Calculated properties

K3NaFe2O8 (P-3m1), Mn substituting for Fe, 1 in 4; PBEsol+SOC; net μ_spin per cell: 6.992 Bohr magnetons; highest spin magnetic moment among all atomic sites: 1.251 Bohr magnetons; maximum magnitude of the site-projected orbital moment: 0.025 Bohr magnetons
CuAlTe₂ (I4̄2d); DFT-LDA; computed largest gap near EF: 1.212 eV; computed energy of the lowest unoccupied state relative to the highest occupied state: 1.212 eV [measured: band gap 2.06 eV]
La₄InTe₃ (I4/mmm), (100) surface plane, 12.8 Å thick film; r2SCAN+SOC; workfunction: 3.08 eV
CaV2O6 (C2/m), Se substituting for V, 1 in 6; DFT (PBEsol); net μ_spin per cell: 1 Bohr magnetons; highest spin magnetic moment among all atomic sites: 0.155 Bohr magnetons
MnAl₁₂ (Im3̄); DFT (PBEsol); D(E) averaged from about 0.4 eV below to about 0.4 eV above EF: 0.305 states/eV per atom
K2V2HF3Cl4 (Fmmm); DFT (r2SCAN); D(E) averaged from about 0.4 eV below to about 0.4 eV above EF: 0.358 states/eV per atom; spin polarization near the Fermi level: 100 %; highest spin magnetic moment among all atomic sites: 1.820 Bohr magnetons
Mo₂Ni (I4/mcm), (101) surface plane, 3.7 Å thick film; DFT (PBEsol); D(E) averaged from about 0.2 eV below to about 0.2 eV above EF: 1.312 states/eV per atom
Li₂FeBr₄ (Cmmm); r2SCAN+rVV10; computed largest gap near EF: 1.034 eV; computed energy of the lowest unoccupied state relative to the highest occupied state: 1.034 eV
MoPt₂ (Immm), (100) surface plane, 6.9 Å thick film; MEAM (force field); surface energy: 2.54 J m-2
YV₂Al₄ (I4/mmm), (101) surface plane, 8.2 Å thick film; DFT (PBEsol); D(E) averaged from about 0.2 eV below to about 0.2 eV above EF: 0.937 states/eV per atom
TaMoSi2C4 (P3m1); SOGGA; D(E) averaged from about 0.4 eV below to about 0.4 eV above EF: 0.371 states/eV per atom
Pb2HgO2Cl2 (C2/m), (110) surface, 7.3 Å film; DFT (PBEsol); electron affinity (EA): 3.88 eV
UOs₂ (P6₃/mmc), (101̄0) surface plane, 4.7 Å thick film; MACE-MPA-0 (machine-learned potential); surface energy: 2.29 J m-2
Sc3Mn2IrGe3 (Amm2); N12; ΔEf: -0.79 eV/atom
InGa5Te3Se3 (Cm); MACE-MPA-0+D3(BJ) (machine-learned potential); ΔEf: -0.41 eV/atom
NaLiMnI4 (I-4); hybrid DFT (HSE06); magnetization M: 0.71 Bohr magnetons per atom
GdSF (P4/nmm), bismuth at the sulfur position, substituted fraction x = 1/8; DFT (r2SCAN); net μ_spin per cell: 57 Bohr magnetons; highest spin magnetic moment among all atomic sites: 7.016 Bohr magnetons
Rb₂UO₄ (I4/mmm), neutral uranium monovacancy, 35 atoms/cell; TM; net μ_spin per cell: 6.001 Bohr magnetons; highest spin magnetic moment among all atomic sites: 0.811 Bohr magnetons
Ba₂Pt₃Zn₆ (P6̄2m), (101̄0) surface plane, 6.8 Å thick film; DFT (r2SCAN); surface energy: 0.69 J m-2
ordered Mg₀.₂₅Hg₀.₇₅S (P4̄3m), chlorine at the sulfur position, substituted fraction x = 1/32; DFT (r2SCAN); energy of substitution: -0.30 eV
MgSc₂Ni (P4/mmm); DFT-LDA (remark: doubtful: it includes the strain energy of another functional's geometry); ΔEf: -0.27 eV/atom
Fe₂Ru₃Co₄Ni (Pm); TM; D(E) averaged from about 0.4 eV below to about 0.4 eV above EF: 1.186 states/eV per atom; spin polarization near the Fermi level: -5.35 %; highest spin magnetic moment among all atomic sites: 2.597 Bohr magnetons
Pd₅Ni₇ (C2/m), (100) surface plane, 5.8 Å thick film; DFT (r2SCAN); workfunction: 4.70 eV
LiRhSe₂ (P3̄m1), (101̄0) surface plane, 9.8 Å thick film; MS2; electron affinity (EA): 5.20 eV
CaZn2GaAl (Imm2), (100) surface, 8.1 Å film; hybrid DFT (HSE06) (remark: doubtful); D(E) averaged from about 0.2 eV below to about 0.2 eV above EF: 0.310 states/eV per atom
LaPtAuGa2 (Cmme); DFT (PBEsol); unit cell dimension a: 6.182 Å; b: 6.191 Å; lattice parameter c: 10.32 Å
TaWSe4 (Pmma), neutral Se vacancy (next to 2 Ta and 1 W), 24-atom cell, from the pure elements; hybrid DFT (HSE06) (remark: doubtful: it includes the strain energy of another functional's geometry); formation enthalpy: 2.60 eV
zircon-type LaVO₄, erbium at the lanthanum position, substituted fraction x = 1/6; DFT (r2SCAN); net μ_spin per cell: 3.001 Bohr magnetons; highest spin magnetic moment among all atomic sites: 2.921 Bohr magnetons
Pd₂Sn₃ (P6₃/mmc); DFT (PBEsol); D(E) averaged from about 0.4 eV below to about 0.4 eV above EF: 0.340 states/eV per atom
TiRu₆Al₅ (C2/m); hybrid DFT (HSE06); D(E) averaged from about 0.4 eV below to about 0.4 eV above EF: 0.552 states/eV per atom
YPd₃Au₄ (I4/mmm), (100) surface plane, 4.1 Å thick film; DFT (PBEsol); workfunction: 4.69 eV
Ag2SnTe3 (Cc); hybrid DFT (HSE06); computed largest gap near EF: 0.462 eV; computed energy of the lowest unoccupied state relative to the highest occupied state: 0.451 eV [measured: Ag2SnTe3 (phase not stated): band gap 0.08 eV (thermal gap, transport)]